DFT results

Pb₇Se₅Te₂ (space group R3̄m) / TASK / hole effective mass (harmonic mean over directions): 0.238 m_e
Gd₂Co₅IrPt₄ (space group Immm) / HISS (remark: doubtful: the cell isn't fully relaxed) / total magnetic moment per atom: 2.21 μB per atom
YTaGa (space group P4/nmm), same cell size and shape as ScTaGa / GGA-PBEsol / ρλ along the c-axis: 26.44 10⁻¹⁶ Ω m²
K₂Na₂HgAs₂ (space group R3̄m) / GGA-PBEsol (remark: without LO-TO splitting) / highest-frequency Γ mode without LO–TO splitting: 238 cm^-1
Cs₃AuBr₂ (space group I4/mmm) / N12 / c44: -1.57 GPa
β-Ge₃N₄, -3% isotropic strain within the (101̄0) plane / M05-2X / computed band gap Eg: 7.31 eV
Mg3Zn3S2Te4 (space group P3m1) / GGA-PBEsol / formation energy: -0.71 eV/atom
TiNi₂P₂ (space group P3̄m1) / MACE-MPA-0 (machine-learned potential) / G_VRH: 68.83 GPa / modulus of elasticity (Hill average): 178.4 GPa / c11: 231.4 GPa / c12: 106.0 GPa / c13: 96.44 GPa / c33: 253.1 GPa
In₅N₄P (space group R3m), uniaxial strain ε = -1.5% along [0001] / PET-OMat-S (machine-learned potential) / strain energy: 2.105 meV per atom / tension-positive uniaxial stress: -2.479 GPa
Zn₂STe (space group P3m1) / PBEsol+D3(BJ) / V/N: 22.7 Å³ per atom
Cd₅SeTe₄ (space group R3m), same cell size and shape as Hg₅SeTe₄ / PET-OMat-S (machine-learned potential) (remark: without LO-TO splitting) / highest-frequency Γ mode without LO–TO splitting: 168 cm^-1
CdGa3 (space group P4/mmm) / GGA-PBEsol (remark: without LO-TO splitting) / highest-frequency Γ mode without LO–TO splitting: 146 cm^-1
Cu2InAlS4 (space group I-42m) / HSE / computed band gap Eg: 1.79 eV
ZnCdSSe (space group Cm), -0.5% isotropic strain within the (001) plane / r²SCAN / strain energy: 0.313 meV per atom / mean in-plane stress (negative in compression): -0.423 GPa
Co₂NiGe₂ (space group R3m), P = 4 GPa / r²SCAN (remark: without LO-TO splitting) / highest-frequency Γ mode without LO–TO splitting: 287 cm^-1
Ag₂Au₂Sn (space group Cm) / MACE-MPA-0 (machine-learned potential) / bulk modulus B: 83 GPa
Sb3Se2 (space group R-3m), -3.6% biaxial strain in the (0001) plane, other dimensions held / HSE (remark: without LO-TO splitting) / highest-frequency Γ mode without LO–TO splitting: 196 cm^-1
CsNaMg₂As₂ (space group P4mm) / r²SCAN / electron effective mass m*: 0.18 m_e
NaHTe (space group C2) / PBEsol+SOC (remark: doubtful) / hole effective mass (harmonic mean over directions): 0.835 m_e
Cs₂Ag₂Si₃C (space group Pmm2) / r²SCAN / density: 2.688 g/cm³ / nearest-neighbor distance averaged over all atoms: 2.454 Å / unit cell dimension a: 6.724 Å / b lattice parameter: 8.802 Å / lattice parameter c: 6.030 Å / average nearest-neighbor distance for carbon atoms: 1.661 Å
InGa₃Te₂Se₂ (space group R3m) / r2SCAN+D4 / V/N: 28.7 Å³ per atom
AlBN₂ (space group R3m), uniaxial strain ε = +0.75% along [0001] / PET-OMat-S (machine-learned potential) / V/N: 8.3 Å³ per atom
GaAl2As3 (space group Immm) / r²SCAN / lowest Γ-point phonon frequency excluding acoustic modes (imaginary reported as negative): 68.46 cm^-1
stannite Cu₂CdSiTe₄, +2% isotropic strain within the (110) plane / r²SCAN / lowest Γ-point phonon frequency excluding acoustic modes (imaginary reported as negative): 45.89 cm^-1
BeZnGe₂P₂As₂ (space group P1) / LDA (remark: doubtful) / electron effective mass m*: 0.22 m_e
MgAl4 (space group I4/m) / MACE-MPA-0 (machine-learned potential) / V/N: 17.5 Å³ per atom
Cs2K3NaH4Br2 (space group Amm2) / PET-MAD-S 1.6+D3(BJ) (machine-learned potential) / formation energy: -0.88 eV/atom
Ni3Rh (space group Pm-3m) / PET-OMat-S (machine-learned potential) / V/N: 11.7 Å³ per atom
TaNbInC (space group P6̄m2) / PET-MAD-S 1.6 (machine-learned potential) / bulk modulus B: 128 GPa
Lu₃ScZn₂In₂ (space group I4mm) / r2SCAN+D3(BJ)-ATM / N(E) within ~0.4 eV of EF: 0.556 states/eV per atom / energy of mixing ΔE_mix (reference states: Sc₂ZnIn and Lu₂ZnIn, both in space group P4/mmm): 3.697 meV per atom
MgScZr (space group I4mm) / HSEsol / N(E) within ~0.2 eV of EF: 0.484 states/eV per atom / Fermi velocity averaged over the Fermi surface: 3.938 10⁵ m/s
In₂GaTe₂Se (space group P3̄m1), -1.5% isotropic strain within the (112̄0) plane / LDA (VWN) (remark: doubtful) / N(E) within ~0.2 eV of EF: 0.411 states/eV per atom